Compound & Space group & Case & Method & Separation of the neighboring carbon atoms pulled apart most under tensile loading to 12.5% strain [Å] & Separation of the neighboring carbon atoms pulled apart most under tensile loading to 15% strain [Å] & Separation of the neighboring carbon atoms pulled apart most under tensile loading to 17.5% strain [Å] & Separation of the neighboring carbon atoms pulled apart most under tensile loading to 20% strain [Å] & Separation of the neighboring carbon atoms pulled apart most under tensile loading to 22.5% strain [Å] & Separation of the neighboring carbon atoms pulled apart most under tensile loading to 25% strain [Å] \\
\hline
C & Fd$\bar{3}$m & uniaxial tension along [100] superimposed on a constant hydrostatic pressure of 8 GPa, other stress components relaxed, stress and strain relative to the hydrostatic state & r²SCAN & 1.593 & 1.607 & 1.622 & 1.639 & 1.655 & 1.672 \\